detailed balance with unit sticking on optB88-vdW//rev-vdW-DF2 run on Al(acac)(CH3)2/Rh(111), acac: acetylacetonate (remark: the same calculation in rev-vdW-DF2 missed its lab check on binding energies; a bond is so stretched that an adsorbate may be little more than its pieces; some starts fell apart, so it may be short-lived) finished: log10 of the desorption rate constant in s⁻¹ (200 °C) = -1.3, log10 of the desorption rate constant in s⁻¹ (300 °C) = 2.6, log10 of the desorption rate constant in s⁻¹ (400 °C) = 5.2
DFT-HSE06 run on gallium-doped wurtzite ZnO (8.33% of the cation sites) with 4.17% compensating cation vacancies, fully relaxed, single Zn42Ga4O48 SQS (remark: not checked against measurements) finished: electromechanical coupling kt² = 7.7 %